First-principles data

NaPbIrH6 (F-43m); LDA; average volume per atom 10.8 Å^3/atom
Ca2AuO2Br (R-3m), -3% biaxial strain in the (0001) plane; SevenNet-0 (machine-learned potential); average volume per atom 19.8 Å^3/atom
ordered LiIn0.5Ga0.5Te2 (I-42m); GGA-PBEsol; Debye temperature (elastic) 164.2 K
GaAl5SbAs5 (P3m1); GGA-PBEsol; average volume per atom 23.8 Å^3/atom
Ga5AlP4As2 (P3m1); r²SCAN; average volume per atom 21.4 Å^3/atom
CsNdS2 (P63/mmc), +3% biaxial strain in the (0001) plane, other dimensions held; HSE06; highest spin magnetic moment among all atomic sites 2.997 μ_B; direction-averaged in-plane stress σip (positive for tension) 2.722 GPa
YAgTe2 (P-3m1); HSE06; elastic constant C13 32.11 GPa; elastic constant C33 79.56 GPa; elastic constant C44 14.15 GPa; ν_VRH 0.336; longitudinal acoustic velocity (polycrystalline average) 3.343 km/s; polycrystalline shear wave velocity 1.663 km/s
gallium nitride, +2% biaxial strain in the (10-10) plane, other dimensions held; TM; strain energy Es 12.06 meV per atom; direction-averaged in-plane stress σip (positive for tension) 7.223 GPa
CdSn2Se2Te (P3m1); r²SCAN; heat of formation -0.41 eV atom⁻¹
ordered LaTa0.5Nb0.5O4 (Cm); HSE06 (remark: doubtful: it includes the strain energy of another functional's geometry); mixing energy relative to LaTaO4 and LaNbO4 in the Cmc21 structure 0.520 meV per atom
BaInSnH (P3m1); PBE0+SOC; theoretical band gap 1.28 eV
W3Cr (Cmmm); r²SCAN-L (remark: doubtful: it includes the strain energy of another functional's geometry); heat of formation 0.11 eV atom⁻¹
CaMgSe2 (P4/mmm); HLE17; electron band mass 0.31 mₑ
Cu3Al5 (P-6m2); PET-OMat-S (machine-learned potential); heat of formation -0.08 eV atom⁻¹
YScB4 (P6/mmm); GGA-PBEsol; D(E) averaged from about 0.2 eV below to about 0.2 eV above EF 0.318 states/eV per atom; modulus of rigidity (Hill average) 180.6 GPa; Young's modulus E in the Hill approximation 408.7 GPa; elastic constant C11 441.3 GPa; elastic constant C12 40.97 GPa; elastic constant C13 84.44 GPa
Cu2In4SbPS4 (C222); PET-OMat-S (machine-learned potential); lowest q = 0 optical phonon frequency ν_opt (minus sign if imaginary) 41.02 1/cm
tin carbide (P3m1), +2.4% biaxial strain in the (0001) plane; r²SCAN; lattice parameter a 3.653 Å; c lattice constant 28.92 Å; crystallographic density Dx 6.495 g/cm³; average nearest-neighbor distance ⟨dNN⟩ 2.194 Å; minimum first-shell distance around Sn 2.192 Å; maximum first-shell bond length around tin 2.223 Å
A15 V3Pt (Pm-3n), +2.4% biaxial strain in the (001) plane; HSE06; D(E) averaged from about 0.2 eV below to about 0.2 eV above EF 0.918 states/eV per atom; strain energy Es 23.92 meV per atom; direction-averaged in-plane stress σip (positive for tension) 11.51 GPa
ZnAsInS4 (Imma); DD-r²SCANH; theoretical direct band gap 2.298 eV
Mg3Hf3Cu3Zn2In (Imm2); PET-MAD-S 1.6 (machine-learned potential); heat of formation -0.15 eV atom⁻¹
YZrAl6 (P-6m2); PET-OMat-S (machine-learned potential); bulk modulus B0 83 GPa
HfSn2S3Se3 (P3m1); optB88-vdW; theoretical band gap 0.67 eV
VNb2W3 (P4/mmm); GGA-PBEsol; D(E) averaged from about 0.2 eV below to about 0.2 eV above EF 0.706 states/eV per atom; modulus of rigidity (Hill average) 72.24 GPa; Young's modulus E in the Hill approximation 197.8 GPa; elastic constant C11 394.6 GPa; elastic constant C12 178.5 GPa; elastic constant C13 179.3 GPa
Gd2B (R-3m); PET-OMat-S (machine-learned potential); bulk modulus B0 35 GPa